First-principles data

formula	symmetry	theory	remark	energy of mixing ΔE_mix (reference states: KNa2TlCl4 and KNa2TlBr4, both in space group P2/m) [meV atom⁻¹]
KNa2TlBr3Cl	Pm	SCAN	doubtful: it includes the strain energy of another functional's geometry	4.257